Calculated properties

GaN (P63mc) with O on 1.39% of the N sites (6.1×10²⁰ cm⁻³), periodic array of neutral dopants, at the undoped r2SCAN lattice, no spin-orbit coupling / r2SCAN (remark: not checked against measurements) / number of conduction electrons per impurity atom: 1
InGaZnO4 (R3m) with Nb on 25% of the Ga sites (3.1×10²¹ cm⁻³), crystal with Ga and Zn in separate layers, periodic array of neutral dopants, at the undoped r2SCAN lattice, site symmetry m, no spin-orbit coupling / r2SCAN (remark: not checked against measurements; another form is close in energy, and other methods may prefer it; one dopant per cell can't show mixed charge states; dopant states pin the Fermi level, so the carrier count is an estimate) / number of conduction electrons per impurity atom: 0.80
Te-doped Si3Ge (P-4m2, 1.5×10²¹ cm⁻³, 12.5% of Ge sites substituted), ordered alloy supercell, periodic charge-neutral doping, pristine r2SCAN lattice constants, SOC not included / TASK on r²SCAN geometries (remark: not checked against measurements) / number of conduction electrons per impurity atom: 2
GaN (hexagonal, P63mc) with 2.78% S occupancy on the N site (1.2×10²¹ cm⁻³), neutral dopants in a periodic supercell, undoped r2SCAN lattice parameters, without SOC / TASK on r²SCAN geometries (remark: not checked against measurements) / number of conduction electrons per impurity atom: 1
SnO2:H (P42/mnm, 1.04% of O sites, [H] = 5.7×10²⁰ cm⁻³), neutral dopants in a periodic supercell, undoped r2SCAN lattice parameters, without SOC / LAK on r²SCAN geometries (remark: not checked against measurements) / number of conduction electrons per impurity atom: 1
ZnO (P63mc) with Y on 2.78% of the Zn sites (1.2×10²¹ cm⁻³), periodic array of neutral dopants, at the undoped r2SCAN lattice, no spin-orbit coupling / LAK on r²SCAN geometries (remark: not checked against measurements) / number of conduction electrons per impurity atom: 1
GaN (P63mc) with Te on 2.08% of the N sites (9.2×10²⁰ cm⁻³), periodic array of neutral dopants, at the undoped r2SCAN lattice, no spin-orbit coupling / TASK on r²SCAN geometries (remark: not checked against measurements) / number of conduction electrons per impurity atom: 1
R3m phase of InGaZnO4 with silicon impurities occupying 6.25% of the indium lattice sites (7.7×10²⁰ per cm³), non-SOC calculation, crystal with distinct Ga and Zn layers, ordered array of charge-neutral dopants, undoped lattice constants from r2SCAN / LAK on r²SCAN geometries (remark: not checked against measurements) / number of conduction electrons per impurity atom: 1
InGaZnO4 (R3m) with Al on 25% of the Zn sites (3.1×10²¹ cm⁻³), crystal with Ga and Zn in separate layers, periodic array of neutral dopants, at the undoped r2SCAN lattice, no spin-orbit coupling / HSE06 on r²SCAN geometries (remark: not checked against measurements) / number of conduction electrons per impurity atom: 1 / calculated undoped host band gap: 2.996 eV
antimony-doped Si3Ge (P-4m2) containing 3.8×10²⁰ cm⁻³ of substitutional Sb_Ge (3.12% of that sublattice), ordered alloy supercell, periodic charge-neutral doping, pristine r2SCAN lattice constants, SOC not included / TASK on r²SCAN geometries (remark: not checked against measurements) / number of conduction electrons per impurity atom: 1
InGaZnO4 (R3m) with Al on 6.25% of the Zn sites (7.7×10²⁰ cm⁻³), crystal with Ga and Zn in separate layers, periodic array of neutral dopants, at the undoped r2SCAN lattice, no spin-orbit coupling / LAK on r²SCAN geometries (remark: not checked against measurements) / number of conduction electrons per impurity atom: 1
3C-SiC (F-43m) with Sb on 1.56% of the Si sites (7.6×10²⁰ cm⁻³), periodic array of neutral dopants, at the undoped r2SCAN lattice, no spin-orbit coupling / TASK on r²SCAN geometries (remark: not checked against measurements) / number of conduction electrons per impurity atom: 1
3C-SiC (F-43m) containing 1.5×10²¹ cm⁻³ of substitutional P_Si (3.12% of the Si sublattice), neutral dopants in a periodic supercell, undoped r2SCAN lattice parameters, without SOC / LAK on r²SCAN geometries (remark: not checked against measurements) / number of conduction electrons per impurity atom: 1
Si3Ge (P-4m2) with As on 4.17% of the Si sites (1.5×10²¹ cm⁻³), ordered alloy, periodic array of neutral dopants, site beside 2 Si and 2 Ge, at the undoped r2SCAN lattice, site symmetry mm2, no spin-orbit coupling / HSE06 on r²SCAN geometries (remark: not checked against measurements; another form is close in energy, and other methods may prefer it) / number of conduction electrons per impurity atom: 1
crystalline germanium (Fd-3m) with 8.1×10²⁰ cm⁻³ of tellurium impurities occupying 1.85% of the lattice sites, periodic charge-neutral doping, pristine r2SCAN lattice constants, SOC not included, using the L-valley conduction band edge / TASK on r²SCAN geometries (remark: not checked against measurements) / number of conduction electrons per impurity atom: 2
crystalline silicon (Fd-3m) with 7.7×10²⁰ cm⁻³ of tellurium impurities occupying 1.56% of the lattice sites, neutral dopants in a periodic supercell, undoped r2SCAN lattice parameters, without SOC / r2SCAN (remark: not checked against measurements) / number of conduction electrons per impurity atom: 2
β-Ga2O3 (C2/m) with Ce on 4.17% of the Ga sites (1.6×10²¹ cm⁻³), periodic array of neutral dopants, site beside 6 O, at the undoped r2SCAN lattice, site symmetry m, no spin-orbit coupling / TASK on r²SCAN geometries (remark: not checked against measurements; one dopant per cell can't show mixed charge states; dopant states pin the Fermi level, so the carrier count is an estimate) / number of conduction electrons per impurity atom: 0.10
ZnO (P63mc) with Ga on 6.25% of the Zn sites (2.6×10²¹ cm⁻³), periodic array of neutral dopants, at the undoped r2SCAN lattice, no spin-orbit coupling / LAK on r²SCAN geometries (remark: not checked against measurements) / number of conduction electrons per impurity atom: 1
ZnO (hexagonal, P63mc) with 6.25% La occupancy on the Zn site (2.6×10²¹ cm⁻³), neutral dopants in a periodic supercell, undoped r2SCAN lattice parameters, without SOC / LAK on r²SCAN geometries (remark: not checked against measurements) / number of conduction electrons per impurity atom: 1
4H-SiC (P63mc) with N on 2.08% of the C sites (1.0×10²¹ cm⁻³), periodic array of neutral dopants, site beside 4 Si (quasi-cubic), at the undoped r2SCAN lattice, site symmetry 3m, no spin-orbit coupling / TASK on r²SCAN geometries (remark: not checked against measurements; another form is close in energy, and other methods may prefer it) / number of conduction electrons per impurity atom: 1
S-doped GaAs (F-43m, 6.25% of As sites substituted, 1.4×10²¹ cm⁻³), neutral dopants in a periodic supercell, undoped r2SCAN lattice parameters, without SOC / TASK on r²SCAN geometries (remark: not checked against measurements) / number of conduction electrons per impurity atom: 1
3C-SiC (F-43m) containing 1.5×10²¹ cm⁻³ of substitutional N_C (3.12% of the C sublattice), neutral dopants in a periodic supercell, undoped r2SCAN lattice parameters, without SOC / HSE06 on r²SCAN geometries (remark: not checked against measurements) / number of conduction electrons per impurity atom: 1 / calculated undoped host band gap: 2.223 eV
3C-SiC (F-43m) containing 1.5×10²¹ cm⁻³ of substitutional P_C (3.12% of the C sublattice), neutral dopants in a periodic supercell, undoped r2SCAN lattice parameters, without SOC / r2SCAN (remark: not checked against measurements) / number of conduction electrons per impurity atom: 1
Si3Ge (P-4m2) with As on 12.5% of the Ge sites (1.5×10²¹ cm⁻³), ordered alloy, periodic array of neutral dopants, at the undoped r2SCAN lattice, no spin-orbit coupling / LAK on r²SCAN geometries (remark: not checked against measurements) / number of conduction electrons per impurity atom: 1
Si-doped GaN (P63mc, 2.08% of Ga sites substituted, 9.2×10²⁰ cm⁻³), neutral dopants in a periodic supercell, undoped r2SCAN lattice parameters, without SOC / r2SCAN (remark: not checked against measurements) / number of conduction electrons per impurity atom: 1
P42/mnm SnO2 with [Nb_Sn] = 1.1×10²¹ cm⁻³ (4.17% of Sn sites), neutral dopants in a periodic supercell, undoped r2SCAN lattice parameters, without SOC / LAK on r²SCAN geometries (remark: not checked against measurements; one dopant per cell can't show mixed charge states; dopant states pin the Fermi level, so the carrier count is an estimate) / number of conduction electrons per impurity atom: 0.10
In2O3 (Ia-3) with Sn on 6.25% of the In sites (1.9×10²¹ cm⁻³), periodic array of neutral dopants, site beside 6 O, at the undoped r2SCAN lattice, site symmetry -3, no spin-orbit coupling / r2SCAN (remark: not checked against measurements; another form is close in energy, and other methods may prefer it) / number of conduction electrons per impurity atom: 1
bulk SiGe (F-43m) in which 3.12% of the silicon sites are occupied by phosphorus (impurity density 7.3×10²⁰ cm⁻³), ordered alloy supercell, periodic charge-neutral doping, pristine r2SCAN lattice constants, SOC not included / HSE06 on r²SCAN geometries (remark: not checked against measurements) / number of conduction electrons per impurity atom: 1 / calculated undoped host band gap: 1.091 eV
R3m phase of InGaZnO4 with hafnium impurities occupying 6.25% of the gallium lattice sites (7.7×10²⁰ per cm³), non-SOC calculation, crystal with distinct Ga and Zn layers, ordered array of charge-neutral dopants, undoped lattice constants from r2SCAN / LAK on r²SCAN geometries (remark: not checked against measurements) / number of conduction electrons per impurity atom: 1
4H-SiC (P63mc) with P on 2.08% of the Si sites (1.0×10²¹ cm⁻³), periodic array of neutral dopants, site beside 4 C (quasi-cubic), at the undoped r2SCAN lattice, site symmetry 3m, no spin-orbit coupling / LAK on r²SCAN geometries (remark: not checked against measurements; another form is close in energy, and other methods may prefer it) / number of conduction electrons per impurity atom: 1
ZnO (hexagonal, P63mc) with 2.78% La occupancy on the Zn site (1.2×10²¹ cm⁻³), neutral dopants in a periodic supercell, undoped r2SCAN lattice parameters, without SOC / HSE06 on r²SCAN geometries (remark: not checked against measurements) / number of conduction electrons per impurity atom: 1 / calculated undoped host band gap: 2.514 eV
bulk GaAs (F-43m) in which 3.12% of the arsenic sites are occupied by tellurium (impurity density 6.9×10²⁰ cm⁻³), neutral dopants in a periodic supercell, undoped r2SCAN lattice parameters, without SOC / r2SCAN (remark: not checked against measurements) / number of conduction electrons per impurity atom: 1